compound  space group  case  method  substitutional energy [eV]
Ga₂LaSr  P1̄  Cd replacing Ga (8-fold site), substitution level 1/16  PET-MAD-S 1.6 (machine-learned potential)  0.72